Computed values

ωB97M-V/SMD//B3LYP-D4 gives the aqueous cleavage of the Si-B bond of Si(OH)3-BH3⁻ (a cluster model of boron-doped silicon) by water (3 additional explicit water molecules, pure water, direct pathway without an adduct) (remark: this method missed its lab check) a Gibbs energy barrier at 25 °C (largest rise from the reactants or any minimum reached first) of 145.5 kJ/mol and a log10 of the Eyring rate per bond in s⁻¹ (25 °C, in pure water) of -12.7. LC-ωPBE-D3(BJ)/SMD//B3LYP-D4 predicts that the aqueous cleavage of the Ge-Ge bond of GeH2(GeH3)-GeH3 (a cluster model of germanium) by HF with H3O⁺ (3 further explicit waters, etchant at 1 mol/L, its parts already together, an alternative to the lowest path found, dissociative path) (remark: this method missed its lab check; rough, as a constrained structure stands in for a saddle; ωB97M-V's barriers for Ge and SiGe are far above those from measured etch rates) has a Gibbs energy barrier at 25 °C (largest rise from the reactants or any minimum reached first) of 182.5 kJ/mol. ωB97M-V/SMD//B3LYP-D4 predicts that the aqueous cleavage of the Si-Si bond of Si(OSiH3)(SiH3)2-SiH3 (a cluster model of silicon under its native oxide) by water (3 further explicit waters, in pure water, associative path) (remark: this method missed its lab check; a lower path may exist) has a Gibbs energy barrier at 25 °C (largest rise from the reactants or any minimum reached first) of 107.3 kJ/mol and a log10 of the Eyring rate per bond in s⁻¹ (25 °C, in pure water) of -6.0. ωB97M-V/SMD//B3LYP-D4 predicts that the aqueous oxidation of the Si-Si bond of Si(OSiH3)(SiH3)2-SiH3 (a cluster model of silicon under its native oxide) by HO2⁻ (3 further explicit waters, etchant at 1 mol/L, an alternative to the lowest path found, multistep oxidation) (remark: this method missed its lab check) has a Gibbs energy barrier at 25 °C (largest rise from the reactants or any minimum reached first) of 29.4 kJ/mol. ωB97M-V/SMD//B3LYP-D4 gives the aqueous-phase scission of the Si–Si bond in SiH3-SiH3 (a molecular model of silicon) by HCl (3 extra explicit H2O, [preassociated etchant] = 1 M, direct route, no adduct) (remark: this method missed its lab check) a Gibbs energy barrier at 25 °C (largest rise from the reactants or any minimum reached first) of 131.4 kJ/mol and a log10 of the Eyring rate per bond in s⁻¹ (25 °C, 1 mol/L of preassociated etchant) of -10.2. r2SCAN-D4/SMD//B3LYP-D4 gives the aqueous cleavage of the Si-O bond of Si(C2H5)(OH)2-OSiH3 (a cluster model of a low-k film or a silane's monolayer) by H3PO4 (3 further explicit waters, etchant at 1 mol/L, an alternative to the lowest path found, associative path) (remark: this method missed its lab check) a Gibbs energy barrier at 25 °C (largest rise from the reactants or any minimum reached first) of 74.5 kJ/mol. ωB97M-V/C-PCM//B3LYP-D4 predicts that NH3-assisted hydrolysis of the Si–N bond in the silicon nitride cluster model Si(OH)3-N(SiH3)2 in aqueous solution (3 extra explicit H2O, [etchant] = 1 M, associative pathway) (remark: this method missed its lab check; ωB97M-V's Si-N barriers are far below those from measured etch rates) has a Gibbs energy barrier at 25 °C (largest rise from the reactants or any minimum reached first) of 80.0 kJ/mol and a log10 of the Eyring rate per bond in s⁻¹ (25 °C, 1 mol/L of etchant) of -1.2. r2SCAN-D4/SMD//B3LYP-D4 predicts that Ge–O bond cleavage in GeF3-OGe(OH)3 (a cluster model of GeO2) by H2O2 in aqueous solution with the reagent's O–O bond left intact (3 added explicit waters, c(etchant) = 1 mol/L, associative path instead of the lowest path located) (remark: this method missed its lab check; rough, as a constrained structure stands in for a saddle) has a Gibbs energy barrier at 25 °C (largest rise from the reactants or any minimum reached first) of 42.8 kJ/mol. ωB97M-V/SMD//B3LYP-D4 gives H3PO4 attack on SiH3–NHSiH3 (molecular model of hydrogen-rich SiN_x or polysilazane) in water with cleavage of the Si–N bond (3 more waters included explicitly, 1 mol dm⁻³ etchant, proceeds directly with no adduct) (remark: this method missed its lab check; ωB97M-V's Si-N barriers are far below those from measured etch rates) a Gibbs energy barrier at 25 °C (largest rise from the reactants or any minimum reached first) of 55.2 kJ/mol, a log10 of the Eyring rate per bond in s⁻¹ (25 °C, 1 mol/L of etchant) of 3.1 and a log10 of the second-order Eyring rate constant per bond in L mol⁻¹ s⁻¹ (25 °C, dilute limit) of 3.1. r2SCAN-D4/SMD//B3LYP-D4 predicts that the aqueous cleavage of the Si-C bond of Si(OH)3-CH2Cl (a cluster model of a low-k film, as made or after a plasma) by F⁻ (3 further explicit waters, etchant at 1 mol/L, associative path) (remark: this method missed its lab check) has a Gibbs energy barrier at 25 °C (largest rise from the reactants or any minimum reached first) of 116.6 kJ/mol and a log10 of the Eyring rate per bond in s⁻¹ (25 °C, 1 mol/L of etchant) of -7.6. PBE0-D3(BJ)/SMD//B3LYP-D4 gives aqueous-phase scission of the germanium–silicon bond in Ge(SiH3)(OH)2-SiH3 (a molecular model for SiGe) by the HF2⁻ ion (4 more waters included explicitly, 1 mol dm⁻³ etchant, proceeds directly with no adduct) (remark: this method missed its lab check; ωB97M-V's barriers for Ge and SiGe are far above those from measured etch rates) a Gibbs energy barrier at 25 °C (largest rise from the reactants or any minimum reached first) of 130.1 kJ/mol and a log10 of the Eyring rate per bond in s⁻¹ (25 °C, 1 mol/L of etchant) of -10.0. ωB97M-V/SMD//B3LYP-D4 predicts that the aqueous cleavage of the Sb-O bond of Sb(OH)2-OSb(OH)2 (a cluster model of the native oxide of a III-V compound of Sb) by F⁻ (3 added explicit waters, c(etchant) = 1 mol/L, associative path instead of the lowest path located) (remark: this method missed its lab check; rough, as a constrained structure stands in for a saddle) has a Gibbs energy barrier at 25 °C (largest rise from the reactants or any minimum reached first) of 70.9 kJ/mol. LC-ωPBE-D3(BJ)/SMD//B3LYP-D4 gives the aqueous SiF3-OSiH3 + HF reaction (Si–O cleavage, SiO2 cluster model) (3 extra explicit H2O, [etchant] = 1 M, associative pathway) (remark: this method missed its lab check) a Gibbs energy barrier at 25 °C (largest rise from the reactants or any minimum reached first) of 37.8 kJ/mol and a log10 of the Eyring rate per bond in s⁻¹ (25 °C, 1 mol/L of etchant) of 6.2. PBE0-D3(BJ)/SMD//B3LYP-D4 gives Si–Si bond rupture in aqueous medium with HF as the etching species (silicon represented by the cluster SiH2F–SiH3) (3 extra explicit H2O, [etchant] = 1 M, associative pathway) (remark: this method missed its lab check) a Gibbs energy barrier at 25 °C (largest rise from the reactants or any minimum reached first) of 84.3 kJ/mol and a log10 of the Eyring rate per bond in s⁻¹ (25 °C, 1 mol/L of etchant) of -2.0. LC-ωPBE-D3(BJ)/SMD//B3LYP-D4 gives H3PO4-mediated Si–N bond cleavage in the Si(NH2)3-NHSi(OH)3 cluster model of SiN_x in water (3 extra explicit H2O, [etchant] = 1 M, associative pathway) (remark: this method missed its lab check; probably overstates the barrier, as another protonated group would leave first; ωB97M-V's Si-N barriers are far below those from measured etch rates) a Gibbs energy barrier at 25 °C (largest rise from the reactants or any minimum reached first) of 50.0 kJ/mol and a log10 of the Eyring rate per bond in s⁻¹ (25 °C, 1 mol/L of etchant) of 4.0. ωB97M-V/SMD//B3LYP-D4 gives the reaction of the silicon oxynitride model cluster Si(OSiH3)(NH2)2-NHSiH3 with aqueous OH⁻ to break the Si–N bond (3 extra explicit H2O, [etchant] = 1 M, associative pathway) (remark: this method missed its lab check; ωB97M-V's Si-N barriers are far below those from measured etch rates) a Gibbs energy barrier at 25 °C (largest rise from the reactants or any minimum reached first) of 55.3 kJ/mol, a log10 of the Eyring rate per bond in s⁻¹ (25 °C, 1 mol/L of etchant) of 3.1 and a log10 of the second-order Eyring rate constant per bond in L mol⁻¹ s⁻¹ (25 °C, dilute limit) of 3.1.